| crystal | space group | system | theory | remark | surface formation energy [J/m²] |
|---|---|---|---|---|---|
| CsTaBr6 (cesium hexabromotantalate(V)) | R-3 | (11-20)-oriented surface | r²SCAN+rVV10 | - | 0.1 |
| Lu3HfPt4Sn4 | I-42m | (110) surface | r2SCAN | - | 1.4 |
| orthorhombic La4310 | Cmce | (010)-oriented surface | r2SCAN | - | 1.0 |
| Ba6CoSc2Ta3O18 | P-6m2 | (0001)-oriented surface, spin-restricted | r²SCAN+rVV10 | may be polar | 1.9 |
| La2Si2As2P3H | P21 | (102)-oriented surface | PBEsol | - | 0.6 |
| CdSbP | P41 | (110) surface | r2SCAN | - | 0.5 |
| Hf2IrAl3 | P21/m | (013) surface | r2SCAN | - | 1.9 |
| ZnSiAs2 (zinc silicon arsenide) | P-4m2 | (112)-oriented surface | r2SCAN | - | 0.7 |
| TlCu3In6SiTe13 | P1 | (21-3)-oriented surface | r²SCAN+rVV10 | - | 0.5 |
| Cs2LuGaO4 | P1 | (001)-oriented surface | r2SCAN | may be polar | 0.7 |
| BaCaSn6 | P4/mmm | (110)-oriented surface | LDA | - | 0.6 |
| Ta9VO25 | I-4 | (100)-oriented surface | r2SCAN | - | 1.2 |
| WRe | P4/nmm | (001)-oriented surface | r2SCAN | - | 3.2 |
| cubic perovskite KBiO3 | Pm-3m | (210) surface | r2SCAN | - | 0.9 |
| Te4I | R-3m | (0001)-oriented surface | r²SCAN+rVV10 | perhaps lowered by a distortion | 0.2 |
| CSe2 | Cmce | (101) surface | r²SCAN+rVV10 | - | 0.1 |
| ZnNiMnF6 | P42nm | (100)-oriented surface | r²SCAN+U | - | 0.7 |
| La2Rh3PdGe4 | P-4m2 | (103)-oriented surface | r2SCAN | - | 1.1 |
| KIn2PTe2 | P-4m2 | (001) surface | r²SCAN+rVV10 | - | 0.3 |
| K3Nb3O6(BO3)2 | P31m | (10-11)-oriented surface | r2SCAN | may be polar | 1.1 |
| CdIn2Sn | P4/mmm | (212)-oriented surface | r2SCAN | perhaps lowered by a distortion | 0.3 |
| BiGa2O4 | I41/amd | (116) surface | r2SCAN | - | 0.8 |
| Cs2MgHgBr6 | Fm-3m | (210) surface | r²SCAN+rVV10 | - | 0.2 |
| GdMnNi2Cu2 | Imm2 | (110) surface | r2SCAN | - | 1.6 |